First-principles data

[r2SCAN meta-GGA] Ga3NiHf2 (Cm), (010) face, ISPIN = 1: workfunction = 4.5 eV